First-principles data

Within r2SCAN ΔSCF, an In atom (neighbours O at 2.12, 2.14, 2.18, 2.19, 2.44 and 2.59 Å; nearest metal Zn at 3.31 Å; 2.68 Å from the defect) at interstitial H (charge +1; as a hydroxyl; nearest metals In at 2.6 Å, In at 2.6 Å, In at 2.7 Å, In at 2.7 Å and In at 2.8 Å) in amorphous 5:1:3 indium-gallium-zinc oxide (remark: not checked against measurements; a learned potential made the glass; without the cell's charged background, about 0.2 eV higher per unit of positive charge) is found to have an E_B(In 3d) − ⟨E_B(In 3d, defect-free film)⟩ of 0.34 eV.

An In atom (with a share of the trapped electrons; neighbours O at 2.14, 2.15, 2.18 and 2.32 Å; nearest metal Ga at 2.68 Å; 4.67 Å from the defect) at an O vacancy holding one H (charge -1; as H on metal; the missing O was bonded to 3 Ga; nearest metals Ga at 2.0 Å, Ga at 2.0 Å, Ga at 2.6 Å, In at 3.2 Å and Ga at 3.3 Å) in amorphous indium-gallium oxide (1:2 In:Ga) was studied in LAK ΔSCF on r2SCAN geometries (remark: not checked against measurements; a learned potential made the glass; metals trap two of the electrons, and in HSE06 such forms are almost never as stable as charge +1; without the cell's charged background, about 0.2 eV higher per unit of positive charge), where its E_B(In 3d) − ⟨E_B(In 3d, defect-free film)⟩ equals -0.69 eV.

An In atom (with a share of the trapped electrons; neighbours O at 2.14, 2.20, 2.25, 2.26 and 2.27 Å; nearest metal Ga at 2.81 Å; 2.0 Å from the defect) at an O vacancy with one H 3.9 Å away (charge -1; as H on metal; the missing O was bonded to 1 In, 2 Ga and 1 Zn; the metals nearest to the vacant site are Ga at 1.8 Å, In at 2.0 Å, In at 2.2 Å, Zn at 2.5 Å and In at 3.2 Å) in amorphous 1:2:1 indium-gallium-zinc oxide was studied in HSE06 ΔSCF on r2SCAN geometries (remark: not checked against measurements; a learned potential made the glass; the structure isn't a minimum in HSE06; metals trap two of the electrons, and in HSE06 such forms are almost never as stable as charge +1; without the cell's charged background, about 0.2 eV higher per unit of positive charge), where its E_B(In 3d) − ⟨E_B(In 3d, defect-free film)⟩ equals -0.57 eV.

Within r2SCAN ΔSCF, an In atom (neighbours O at 2.08, 2.26, 2.27, 2.28 and 2.31 Å; H at 1.83 Å; nearest metal Ga at 3.22 Å; 1.83 Å from the defect) at interstitial H (charge -1; as H on metal; nearest metals In at 1.8 Å, In at 2.2 Å, Ga at 2.7 Å, Zn at 2.8 Å and Ga at 2.9 Å) in amorphous 2:1:2 indium-gallium-zinc oxide (remark: not checked against measurements; a learned potential made the glass; usually not the lowest form at this charge; without the cell's charged background, about 0.2 eV higher per unit of positive charge) is found to have an E_B(In 3d) − ⟨E_B(In 3d, defect-free film)⟩ of -0.08 eV.

An In atom (neighbours O at 2.08, 2.08, 2.10, 2.22 and 2.38 Å; nearest metal Zn at 3.00 Å; 2.56 Å from the defect) at an O vacancy (charge +2; the missing O was bonded to 1 In, 1 Ga and 2 Zn; nearest metals Zn at 2.1 Å, Zn at 2.3 Å, Ga at 2.3 Å, In at 2.6 Å and Ga at 2.9 Å) in amorphous In-Ga-Zn oxide (In:Ga:Zn = 1:1:4) was studied in LAK ΔSCF on r2SCAN geometries (remark: not checked against measurements; a learned potential made the glass; without the cell's charged background, about 0.2 eV higher per unit of positive charge), where its E_B(In 3d) − ⟨E_B(In 3d, defect-free film)⟩ equals 0.58 eV.

An In atom (with a share of the trapped electrons; neighbours O at 2.14, 2.15, 2.16 and 2.25 Å; nearest metal Zn at 2.55 Å; 2.93 Å from the defect) at interstitial H (charge -1; as a hydroxyl; nearest metals Ga at 2.5 Å, In at 2.7 Å, Ga at 2.7 Å, In at 2.9 Å and Ga at 3.1 Å) in amorphous 3:1:1 indium-gallium-zinc oxide was studied in LAK ΔSCF on r2SCAN geometries (remark: not checked against measurements; a learned potential made the glass; it may ionize in a larger cell; metals trap two of the electrons, and in HSE06 such forms are almost never as stable as charge +1; includes a lasting rearrangement of the glass; without the cell's charged background, about 0.2 eV higher per unit of positive charge), where its E_B(In 3d) − ⟨E_B(In 3d, defect-free film)⟩ equals -0.53 eV.

An In atom (neighbours O at 2.17, 2.17, 2.20, 2.21, 2.22 and 2.30 Å; nearest metal Ga at 3.09 Å) in amorphous In-Ga oxide (In:Ga = 1:1) (defect-free, quenched sample 8) was studied in r2SCAN ΔSCF (remark: not checked against measurements; a learned potential made the glass), where its E_B(In 3d) − ⟨E_B(In 3d, defect-free film)⟩ equals -0.15 eV.

The nearest metal to an H on metal at an O vacancy holding one H (charge +1) in amorphous In-Ga oxide (In:Ga = 2:1) was studied in HSE06 ΔSCF on r2SCAN geometries (remark: not checked against measurements; a learned potential made the glass; without the cell's charged background, about 0.2 eV higher per unit of positive charge; some sites include a lasting rearrangement of the glass), where its average In 3d chemical shift at 10 indium sites from the mean indium binding energy in the defect-free film equals 0.19 eV, its lowest In 3d binding energy shift among 10 In sites with respect to the In average in the defect-free film equals -0.35 eV, its In 3d core-level binding energy shift relative to the In average in the defect-free film (maximum over 10 sites where the atom is In) equals 0.55 eV, its average In 3d BE shift for the 3 sites with 4 O and 1 H nearest neighbors (vs. the In mean in the defect-free film) equals 0.20 eV and its average In 3d BE shift for the 5 sites with 5 O and 1 H nearest neighbors (vs. the In mean in the defect-free film) equals 0.27 eV.

An In atom (with a share of the trapped electrons; neighbours O at 2.04, 2.20, 2.23 and 2.37 Å; nearest metal Zn at 2.94 Å; 2.05 Å from the defect) at an O vacancy holding one H (charge -1; as H on metal; the missing O was bonded to 3 In and 1 Zn; nearest metals In at 1.7 Å, Zn at 1.7 Å, In at 2.1 Å, In at 2.5 Å and Ga at 3.6 Å) in a-InGaZnO4 was studied in r2SCAN ΔSCF (remark: not checked against measurements; a learned potential made the glass; it may ionize in a larger cell; metals trap two of the electrons, and in HSE06 such forms are almost never as stable as charge +1; without the cell's charged background, about 0.2 eV higher per unit of positive charge), where its E_B(In 3d) − ⟨E_B(In 3d, defect-free film)⟩ equals -0.85 eV.

An In atom (bonded to 5 O at 2.04 to 2.34 Å; 2.9 Å from the defect's centre; 3.6 Å into the amorphous InGa3Zn2O8 from the interface) at C on O's site with added H (charge +7; 2.9 Å into the amorphous InGa3Zn2O8 from the interface) in a stack of amorphous HfO2 on amorphous InGa3Zn2O8 was studied in PBEsol ΔSCF on HSE06 geometries (remark: atoms' shifts narrowly missed their lab check; one small model of the interface; includes a wider rearrangement of the stack; an unsure alignment; atoms move off their sites), where its In 3d core-level shift with respect to the mean binding energy in the interior of a-InGa3Zn2O8 without the defect equals 0.63 eV, its In 3d core-level shift in the initial-state approximation, relative to the average for atoms inside the amorphous InGa3Zn2O8 in the absence of the defect equals 0.58 eV and its final-state contribution to the In 3d core-level shift relative to the mean line inside defect-free amorphous InGa3Zn2O8 equals 0.05 eV.

Within LAK ΔSCF on r2SCAN geometries, an In atom (with a share of the trapped electrons; neighbours O at 2.07, 2.21, 2.21, 2.38 and 2.42 Å; nearest metal Ga at 2.86 Å; 1.81 Å from the defect) at an O vacancy with one H 3.7 Å away (charge -1; as H on metal; the missing O was bonded to 4 In; the metals nearest to the vacant site are Ga at 1.7 Å, In at 1.7 Å, In at 1.8 Å, In at 3.2 Å and Zn at 3.6 Å) in amorphous In-Ga-Zn oxide (In:Ga:Zn = 4:1:1) (remark: not checked against measurements; a learned potential made the glass; it may ionize in a larger cell; metals trap two of the electrons, and in HSE06 such forms are almost never as stable as charge +1; without the cell's charged background, about 0.2 eV higher per unit of positive charge) is found to have an E_B(In 3d) − ⟨E_B(In 3d, defect-free film)⟩ of -0.14 eV.

An In atom (neighbours O at 2.07, 2.14, 2.16 and 2.33 Å; H at 1.81 Å; nearest metal Zn at 3.30 Å; 1.81 Å from the defect) at an O vacancy holding two H (charge +2; as one H on metal and a hydroxyl; the missing O was bonded to 3 In; nearest metals In at 1.9 Å, In at 2.2 Å, In at 2.7 Å, In at 3.1 Å and In at 3.3 Å) in amorphous indium-zinc oxide (5:1 In:Zn) was studied in LAK ΔSCF on r2SCAN geometries (remark: not checked against measurements; a learned potential made the glass; without the cell's charged background, about 0.2 eV higher per unit of positive charge), where its E_B(In 3d) − ⟨E_B(In 3d, defect-free film)⟩ equals 0.63 eV.